When a neutral Xe interstitial (Xe_i) in BaOs4Sb12 skutterudite (34-atom cell) is calculated with PBEsol (remark: doubtful: the cell, or its vacuum, may be too small for this result), the DOS within ~0.4 eV of E_F is 0.328 states/eV per atom.
We ran HSE06 on Ir incorporated on the Rh sublattice (Ir_Rh) (next to 12 Rh) in cubic Rh7Co (Fm-3m) (1 in 28) (remark: not the ground state) and found that its DOS within ~0.4 eV of E_F is 0.714 states/eV per atom, its spin polarization near the Fermi level is -2.37 %, its net spin magnetic moment per cell is 13.79 μB and its largest local spin magnetic moment μ_spin is 2.537 μB.
We ran optPBE-vdW on monoclinic CoOs3Ga (Cm) and found that its DOS within ~0.4 eV of E_F is 1.088 states/eV per atom and its mixing energy relative to Os4Ga and Co4Ga in the I4/m structure is -6.816 meV per atom.
We ran MS-B86bl on hexagonal Mg2RuIn (P6_3/mmc) and found that its DOS within ~0.4 eV of E_F is 0.529 states/eV per atom.
When a neutral Ge vacancy defect (Vac_Ge) in rhombohedral Y8PtGe3Te4 (R-3m) (32-atom cell) is calculated with r2SCAN+SOC, the DOS within ~0.4 eV of E_F is 0.461 states/eV per atom.
We ran HISS on tetragonal Ca2Zn7In (P-4m2) and found that its DOS within ~0.4 eV of E_F is 0.368 states/eV per atom.
We ran GFN1-xTB (tight binding) on B incorporated on the O sublattice (B_O) in anti-CdI2-type Ti2O (1 in 9) and found that its DOS within ~0.4 eV of E_F is 2.551 states/eV per atom.
When P incorporated on the S sublattice (P_S) in orthorhombic MoCS (Cmc2_1) (1 in 12) is calculated with OFR2, the DOS within ~0.4 eV of E_F is 0.255 states/eV per atom.
When a neutral Sn vacancy (site 3 of 5) in Au2Cu4Sn5Bi (P3m1) (36-atom cell) is calculated with HSE06, the DOS within ~0.4 eV of E_F is 0.317 states/eV per atom.
We ran HLE17 on Se incorporated on the S sublattice (Se_S) in rock-salt YS (Fm-3m) (6.25% Se) and found that its DOS within ~0.4 eV of E_F is 0.498 states/eV per atom.
When Mg4Rh2IrAu (C2/m) is calculated with optB88-vdW, the DOS within ~0.4 eV of E_F is 0.378 states/eV per atom.
We ran r2SCAN on Mo incorporated on the vanadium sublattice (Mo_V) in cubic VW (Pm-3m) (1 in 16) and found that its DOS within ~0.4 eV of E_F is 0.824 states/eV per atom.